DFT results

Compound; Symmetry; Functional; Result
F6InKSi; P312, #149; r2SCAN with spin–orbit coupling; "valence spin splitting 4 meV; conduction spin splitting 0.00 meV"
LaAlO3 (lanthanum aluminum oxide); P-1, #2; r2SCAN with spin–orbit coupling; "valence spin splitting 0.00 meV; valence spin splitting coefficient α 0.00 eV Å; conduction spin splitting 0.00 meV; conduction spin splitting coefficient α 0.00 eV Å"
elpasolite cesium lithium yttrium chloride; -; r2SCAN with spin–orbit coupling; "valence spin splitting 0.00 meV; valence spin splitting coefficient α 0.00 eV Å; conduction split off energy 0.052 eV; conduction spin splitting 0.00 meV; conduction spin splitting coefficient α 0.00 eV Å"
KInW2O8 (potassium indium double tungstate); P-3m1, #164; r2SCAN with spin–orbit coupling; "valence spin splitting 0.00 meV; valence spin splitting coefficient α 0.00 eV Å; conduction spin splitting 0.00 meV; conduction spin splitting coefficient α 0.00 eV Å"
Cl2HRb; R-3m, #166; r2SCAN with spin–orbit coupling; "valence spin splitting 0.00 meV; valence spin splitting coefficient α 0.00 eV Å; conduction spin splitting 0.00 meV; conduction spin splitting coefficient α 0.00 eV Å"
SbH3C2O4F6; Cc; r2SCAN with spin–orbit coupling; "valence spin splitting 0.00 meV; conduction spin splitting 0.00 meV"
Ba5Y8Zn4O21; I4/m; r2SCAN with spin–orbit coupling; "valence spin splitting 0.00 meV; valence spin splitting coefficient α 0.00 eV Å; conduction spin splitting 0.00 meV; conduction spin splitting coefficient α 0.00 eV Å"
CrN3Na3; Cmc2_1, #36; r2SCAN with spin–orbit coupling; "valence spin splitting 4 meV; conduction spin splitting 0.00 meV"